First-principles data

[DFT (LDA)] orthorhombic InGa3Al2As6 [Pmm2]: average volume per atom = 23 Å³/atom
[DFT (r2SCAN)] CaTi2Cu3 [P4/mmm], on the lattice of CaTi2Ir3: magnetic moment = 0.3 μB per atom